Crystal; Space group; System; Method; Remark; Result
product complex of the gas-phase protolysis Ir(acac)3 + HCl → Ir(acac)2Cl + Hacac; -; "singlet; Hacac: acetylacetone (enol), acac: acetylacetonate"; ωB97M-V//ωB97X-D3(BJ); not checked against measurements; enthalpy change from the free reactants at 298 K -32.1 kJ/mol
pristine copper (111) substrate; -; "surface Cu atom (bonded to 9 Cu, and to 2 Ge of the adsorbate; 0.2 Å above the adsorbate-free surface's top heavy atom) beside intact adsorbed Ge2H6, at a coverage of 1.14/nm²"; r2SCAN on r2SCAN+rVV10 geometries; "partly dissociated, with a bond stretched by over 18%; at best metastable, as a reacted form is lower"; "Q_Bader of Cu (ground state) -0.04 e; Bader charge on Cu in the core-hole state, including the charge of the hole 0.49 e"
isolated Li⁰–K⁰ atom pair; -; lowest-lying electronic state obtained; scalar-relativistic r2SCAN; -; "energy of the second-lowest electron configuration found relative to the lowest at r = 1.4 Å 0.48 eV; energy of the second-lowest electron configuration found relative to the lowest at r = 1.5 Å 0.42 eV; energy of the second-lowest electron configuration found relative to the lowest at r = 1.6 Å 0.38 eV; energy of the second-lowest electron configuration found relative to the lowest at r = 1.8 Å 0.39 eV; energy of the second-lowest electron configuration found relative to the lowest at r = 2 Å 0.47 eV; energy of the second-lowest electron configuration found relative to the lowest at r = 2.2 Å 0.58 eV"
the gas-phase ligand exchange HfCl4 + Si2H6 → HfHCl3 + SiH3SiH2Cl; -; -; PBE0-D3(BJ)//ωB97X-D3(BJ); "not checked against measurements; the saddle lies below the separated products"; H(TS) − H(separated reactants) at 298 K on the singlet (S = 0) surface 101.5 kJ/mol
cation-codoped polar orthorhombic HfO2 containing Y (6.25% of cation sites) and Ta (6.25% of cation sites); -; one Hf28Y2Ta2O64 quasi-random supercell as a single-domain (001) film, equibiaxial strain of +2%, Voigt axes set with 1 on the long axis and 3 on the polarization vector counted from the fluorite structure; DFT (PBEsol); not checked against measurements; "C11 245 GPa; C22 359 GPa; C33 344 GPa; C23 107 GPa; C13 70 GPa; C12 76 GPa"
the reaction SiCH3* → CH3* + Si* on Mo(110) precovered with 12.5 C per nm²; -; 1.12 nm² cell; rev-vdW-DF2; "this method missed its lab check on clean surfaces' barriers; the surface itself rearranges; the layer rearranges into a lower form than its reference; the layer has a lower arrangement that the search missed; the barrier may be too high, as the path starts above the reactants' lowest state; counts from the reactant's rearranged layer; the top may be too high, as its layer is in a higher form than the reactant's; may include a further rebuilding of the surface; the barrier may be too low, as DFT didn't follow the whole path"; ETS − EIS, with the adsorbed reactant as initial state 1.63 eV
SiO2(101) (α-cristobalite, 4.9 single silanols/nm²); -; "gain peak (mostly the O-H stretch of weakly hydrogen-bonded OH bonded to Si; the higher in wavenumber of 2 such) in the infrared difference spectrum (after less before, reacting groups only, field normal to the surface, 20 cm-1 line width) of the step O-H* + HfCl4 → O-HfCl3* + HCl, cell covering 1.6 square nanometres"; r2SCAN+rVV10; "not checked against measurements; the product may have lower forms"; increase in infrared intensity per cell (equivalent single line of the same height) 70 km/mol
CaBe2Ge2-type YIr2Si2; -; r2SCAN-relaxed structure; LAK + Boltzmann transport with a constant mean free path; not checked against measurements; "transverse orbital magnetoresistance ratio averaged over three axes for field times mean free path of 100 T nm 1.6 %; transverse orbital magnetoresistance ratio averaged over three axes for field times mean free path of 1000 T nm 48 %; orbital Δρ/ρ (B ∥ I, three-axis average, Bℓ = 100 T nm) 0.50 %; orbital Δρ/ρ (B ∥ I, three-axis average, Bℓ = 1000 T nm) 8.7 %"
the transition state for diffusion of N into the Ru(0001) surface; -; the most weakly bound atom of an adsorbed layer of 10.5 N atoms/nm² (6 per cell), with the others left on the surface, between its most stable site on the surface and that up to 2.15 Å deep; rev-vdW-DF2; -; "N height above the topmost atoms of the clean surface 0.33 Å; distance from the nitrogen atom to its nearest ruthenium neighbor 1.82 Å; minimum separation between this N and the remaining N adatoms 2.89 Å; AIM atomic charge q_N -0.89 e"
AlN; -; H_i–C_N pair, charge +1, spin 1/2, about Cs symmetry, nucleus: Al with 3 N at 1.83 to 1.88 Å, 1 H at 1.97 Å and 1 C at 2.03 Å, 2.03 Å from the atom with the most spin, mean of 2 alike; r2SCAN on HSE06 geometries; the isotropic part lacks core polarization; "isotropic hyperfine parameter a for ²⁷Al -17.3 MHz; axial part b of the aluminum-27 hyperfine interaction (A∥ = A_iso + 2b) 3.09 MHz"
SiO2 on Si(001) under 1.5% biaxial tension; -; "Si atom (bonded to 4 O at 1.53 to 1.70 Å; 1.5 Å from the defect's centre; 4.0 Å into the amorphous SiO2 from the interface) at an O dangling bond (backed by one Si) (charge -1; 5.5 Å into the amorphous SiO2 from the interface) in a stack"; r2SCAN ΔSCF on HSE06 geometries; "atoms' shifts narrowly missed their lab check; one small model of the interface; the frozen core made Si's shifts 12% too large in test molecules; includes this model's interface dipole"; Si 2p binding energy shift with respect to the average in the interior of defect-free silicon 1.21 eV
a free-standing (100) film of 6 cation layers cut from antipolar orthorhombic (Pbca) Hf0.5Zr0.5O2; -; indexed on a 10.0 × 5.2 × 5.1 Å cell, Hf and Zr in alternate planes, with 1 H2O taken up on each face per 27 Å² cell; r2SCAN+rVV10; not checked against measurements; "average bond length in cation layer 1 from the surface (averaged over both surfaces) 2.106 Å; average bond length in cation layer 2 from the surface (averaged over both surfaces) 2.139 Å; average bond length in cation layer 3 from the surface (averaged over both surfaces) 2.142 Å"
gas-phase dissociation Ru(C6H6)(chd)⁻ → Ru(chd)⁻ + C6H6; -; chd: 1,3-cyclohexadiene; ωB97M-V//ωB97X-D3(BJ); "not checked against measurements; more diffuse functions might bind the anion more; the ion is at best metastable"; D(0 K) 2.10 eV
rearranged form of bare monoclinic HfO2(001), after replacing 0.9 O per nm² by 2 Cl each; -; reaction O(surface) + 2 HCl(g) → 2 Cl(surface) + H2O(g), 1.05 nm² cell; r2SCAN+rVV10; not checked against measurements; mean differential reaction energy over the range from zero to this coverage -3.01 eV
defective α-AlF3(01-12) surface with one AlF3 added as an ad-unit; -; reaction Al(NMe2)2* + F* + Ga(NMe2)3(g) → Al(NMe2)3* + GaF(NMe2)2(g) at the added Al atom (originally bonded to 5 F), simulation cell with a 1.92 nm² cross-section parallel to the surface; rev-vdW-DF2//r2SCAN+rVV10; not checked against measurements; ΔE of ligand uptake 0.54 eV
amorphous InGaZnO4 (cooled at 3 K/ps); -; "metal with a share of the trapped electrons at interstitial H (charge -1; with two electrons trapped on metals)"; DFT (r2SCAN); "such values missed their lab check, which had only other elements; a learned potential made the glass; some sites may ionize in a larger cell; some sites aren't minima in HSE06; most sites include a lasting rearrangement of the glass; most sites are probably less stable than at charge +1"; "average absolute ¹¹⁵In quadrupole coupling constant C_Q over 28 sites occupied by In 298 MHz; minimum magnitude of the ¹¹⁵In quadrupolar coupling constant C_Q over 28 In sites 111 MHz; maximum magnitude of the ¹¹⁵In quadrupolar coupling constant C_Q over 28 In sites 496 MHz; 1σ width of the distribution of indium-115 quadrupolar coupling (C_Q) magnitudes over 28 In sites 93 MHz; mean abs(C_Q) of ¹¹⁵In bonded to 3 O (6 sites) 308 MHz; mean abs(C_Q) of ¹¹⁵In bonded to 4 O (16 sites) 320 MHz"
clean NiSi(010) (Pnma setting, b the shortest axis); -; "C atom (in C2H6ClSi; bonded to 3 H and Si; one of 2 alike) of reacted SiMe2Cl2 (split into C2H6ClSi (on Ni and Si) and Cl (on Si)), at a coverage of 0.89/nm²"; r2SCAN ΔSCF on r2SCAN+rVV10 geometries; "its lab check passed, but had no case like this; the thin slab distorts; the surface is metastable, as it has a lower form; other products may be lower"; EB(C 1s) (EF = 0, calibrated to one experimental line) 284.12 eV
dissociative attachment (e + RuS → Ru + S⁻, gas phase); -; -; PBE0-D3(BJ)//ωB97X-D3(BJ); "not checked against measurements; an atom's spin-orbit lowering may be too small"; thermodynamic threshold (T = 0 K) 1.94 eV
CH3NH* dissociation into CH3* and NH* on the Al/Ni-terminated NiAl(110) surface; -; -; harmonic transition-state theory on RPBE//rev-vdW-DF2; -; "log10(kf/s⁻¹) at 200 °C -4.6; log10(kf/s⁻¹) at 300 °C -1.5; log10(kf/s⁻¹) at 400 °C 0.7; log10 of the reverse reaction rate per site in s⁻¹ at unit coverages and 300 °C -1.0"
4H-SiC; -; Si_i, 4H polytype, charge +3, spin 1/2, about C3v symmetry, nucleus: C with 4 Si at 1.87 to 1.90 Å, 4.7 Å from the atom with the most spin, mean of 3 alike; hybrid DFT (HSE06); this charge is never the stable one; "isotropic ¹³C hyperfine coupling constant 6.14 MHz; dipolar part of the ¹³C hyperfine interaction, (A∥ − A_iso)/2 0.78 MHz; Voronoi atomic spin population ρ 0.008 electrons; l = 0 projected spin population in the atom's PAW sphere 0.001 electrons; integrated p spin density inside the atomic PAW sphere 0.004 electrons"
OsAl; Pm-3m; V_Os; PBEsol + dilute-defect thermodynamics; not checked against measurements; effective E_f of the defect in stoichiometric material at low T 1.52 eV
β-Si3N4; P63/m; C on Si's site next to C on Si's site, charge -1, spin 1/2, about C1 symmetry, nucleus: Si with 4 N at 1.73 to 1.78 Å, 2.99 Å from the atom with the most spin; hybrid DFT (HSE06); this charge is never the stable one; "Voronoi atomic spin population ρ 0.014 electrons; l = 0 projected spin population in the atom's PAW sphere 0.004 electrons; integrated p spin density inside the atomic PAW sphere 0.006 electrons; d-orbital spin population in the atom's PAW sphere 0.002 electrons"
LuNiGe3; Cmmm; DFT-r2SCAN optimised structure, c0 < a0 < b0; PBEsol + Boltzmann transport with a constant relaxation time; "the same calculation in r2SCAN missed its lab check on Hall coefficients for a constant mean free path; a component's sign depends on the scattering that is assumed; so anisotropic that a polycrystal's value can lie far from the mean"; "ordinary low-field Hall coefficient RH for B ∥ a at 295 K (negative for electrons) 1.34 ×10⁻¹⁰ m³/C; low-field ordinary Hall constant at 295 K for a field applied along the b direction (positive if hole-like) 2.23 ×10⁻¹⁰ m³/C; low-field ordinary RH (295 K, H ∥ c) 1.01 ×10⁻¹⁰ m³/C; ordinary Hall effect (OHE) coefficient averaged over orientations at 295 K (weak field, negative for electrons) 1.53 ×10⁻¹⁰ m³/C"
Si substituting for Mo in free-standing monolayer MoSi2N4; -; -; r2SCAN+rVV10 + SOC; such values missed their lab check; "double acceptor level (−/2−) above Ev 1.70 eV; double acceptor level (−/2−) below Ec 0.21 eV; vacuum-referenced (-1/-2) charge transition level -3.78 eV"
otherwise hydrogen-saturated 2×1 silicon (001) surface; -; band of the wag of SbH2 bonded to Ge (one mode per cell) at the reacting site after the step SbH3(g) → SbH2* + H* (at the two atoms of one dimer (bare Ge and bare Ge)), cell covering 2.4 square nanometres; rev-vdW-DF2; the product may have lower forms; harmonic vibrational frequency 482 cm^-1
[Au(CH4N2S)2]⁺ in aqueous solution; -; "linear, singlet, ligand bound by 2 S; ligand, in any protonation state: thiourea"; ωB97M-V/SMD//B3LYP-D4 with no outer waters; -; "highest occupied orbital eigenvalue εH -9.276 eV; LUMO energy (may be a diffuse state) 0.631 eV; solvation energy from a continuum solvent model -260.0 kJ/mol; magnitude of the dipole moment with the center of mass as origin 10.72 D"
gas-phase ion-pair formation e⁻ + TeH(OSiMe3) → Te(OSiMe3)⁺ + H⁻ + e⁻; -; -; PBE0-D3(BJ)//ωB97X-D3(BJ); not checked against measurements; thermodynamic threshold (T = 0 K) 9.76 eV
the reaction CH3CHCH2N(CH3)CH3* → CH3N(CH3)CH2CHCH2* + H* on Al-terminated θ-CuAl2(001); -; -; optB88-vdW//rev-vdW-DF2; the same calculation in rev-vdW-DF2 missed its lab check; ETS − EIS, with the adsorbed reactant as initial state 1.50 eV
shorted FeCAP made of (111)-oriented Pca21 Hf0.5Zr0.5O2 and Ru(0001) electrodes; -; 6 cation planes thick, ordered alloy, hcp Ru strained to fit the film, abrupt single-domain model, polarization counted from cubic fluorite, with 1/2 O added for each outermost cation at its top interface, polarized toward the top interface, at the interface that the polarization points toward; r2SCAN+rVV10; not checked against measurements; "area-normalised count of contacts from film oxygen to electrode ruthenium 15.5 per nm²; closest O(film)···Ru(electrode) contact 1.94 Å; average O(film)–Ru(electrode) bond length 2.14 Å; area-normalised count of contacts from film hafnium to electrode ruthenium 15.5 per nm²; closest Hf(film)···Ru(electrode) contact 3.01 Å; average Hf(film)–Ru(electrode) bond length 3.54 Å"
m-ZrO2(-111) hydroxylated with 4.5 bridging OH nm⁻²; -; "reaction O-[C3H9Si]* + Hf(NMe2)4 → O-Hf(NMe2)3* + [C3H9Si]NMe2 (Hf(NMe2)4 = tetrakis(dimethylamido)hafnium) at a full inhibitor layer of (dimethylamino)trimethylsilane (bound by SiMe3(NMe2) + H* → SiC3H9* + C2H7N; 3.0 per nm²), less one molecule per cell,, cell footprint 1.33 nm²"; rev-vdW-DF2//r2SCAN+rVV10; not checked against measurements; ΔE_rxn (separated reactants → adsorbed products) 0.34 eV
gas-phase dissociation CF3CHFCF3 → i-C3F7 + H; -; parent molecule: 1,1,1,2,3,3,3-heptafluoropropane; B2GP-PLYP-D3(BJ)//ωB97X-D3(BJ); not checked against measurements; bond dissociation energy (BDE) at 0 K 4.26 eV
amorphous Si2N2O (1.7 NH2/nm², 3.4 OH/nm², 3.4 NH/nm²); -; reaction N-H* + Si3H8 → N-SiH2(SiH3)* + SiH4, cell footprint 1.18 nm²; HSE06-D3(BJ)//r2SCAN+rVV10; "r2SCAN+rVV10 missed its lab check on barriers; its edge-sharing tetrahedra may be unusually reactive; one patch of a glass that a learned potential made; the slab has a lower form"; "surface reaction barrier starting from the adsorbed state 1.68 eV; ETS − E(separated reactants) 0.95 eV"